DFT results

monoclinic hafnium(IV) oxide (P21/c, #14), interstitial boron atom, spin state with total moment 0 μB for defect charge -1 and 1 μB for defect charge -2 by HISS (remark: one charge is never the lowest (negative U); the host also self-traps holes; such values missed their lab check) -> vertical emission energy for radiative hole capture at charge state -2 4.19 eV